Calculated properties

Calculations on the (001) surface plane of Cu2Sb-type Mn$_2$As (film 6.3 angstroms in thickness) with DFT-r2SCAN yield a net magnetization of 2.2 μ_B/atom.
Calculations on neutral C at an interstitial site in TaNbN (P3m1) (27-atom supercell, elemental reference states) with DFT-PBEsol yield a formation energy E$_f$ of 0.0 eV.